Calculated properties

Compound; Symmetry; System; Method; Remark; Result
barium bismuth oxide (BaBiO3); P-1, No. 2; bismuth-site selenium (site 2 of 2), 1 out of 6; OFR2; -; DOS within ~0.4 eV of EF 0.103 states/eV per atom
Ta-Nb-W compound Ta4NbW11; P-4m2, No. 115; neutral tantalum-site vacancy (next to 8 W), 32-atom supercell; r2SCAN; -; DOS within ~0.4 eV of EF 0.553 states/eV per atom
Nb4WGe3; I4/mcm; (101) surface, 11.4 Å film; r2SCAN; -; "mean NN distance 2.635 Å; slab thickness between the outermost nuclei 10.00 Å; minimum nearest-neighbour distance 2.540 Å"
Sn2Ge8SeS5Te4; Amm2, No. 38; -; r2SCAN; -; avg. NN distance (S) 2.408 Å
nickel boride (NiB); Cmcm, No. 63; boron-site oxygen, 1 out of 12; r2SCAN-L; -; DOS within ~0.4 eV of EF 0.382 states/eV per atom
HfZrCS; R3m; (11-20) surface, 10.1 Å film; r2SCAN; -; "mean NN distance 2.298 Å; slab thickness between the outermost nuclei 8.954 Å; minimum nearest-neighbour distance 2.130 Å"
Pt-In compound PtIn2; Fm-3m, No. 225; (311) face, slab thickness = 3.8 Å; LDA; -; computed bandgap 0.00 eV
AuCuIn2Sn4; P3m1; neutral Sn vacancy (next to 3 Au and 3 Cu), 32-atom cell, from the pure elements; PBEsol; doubtful; formation energy 1.44 eV
FrPbF3; R3c; In substituting for Pb, 1 in 6; HSE06; -; substitutional energy 0.96 eV
AlB2-type YB2; P6/mmm, No. 191; -; r2SCAN; -; "589 nm reflectivity 33.45 %; refractive index at 589 nm 2.682; k (589 nm) 1.601; refractive index at 193 nm 2.402; k (193 nm) 1.599"
Ba-Ca-Zn compound BaCaZn; -; thin (100)-oriented layer, approximately 14 Å thick, indexed in the ordered unit cell, with Mg on the outermost Ca sites; HISS+SOC; -; WF 2.71 eV
Sr3BiS4; I4/mmm; (100) surface, 9.0 Å film; HSE06; doubtful: it includes the strain energy of another functional's geometry; surface energy γ 0.31 J m⁻²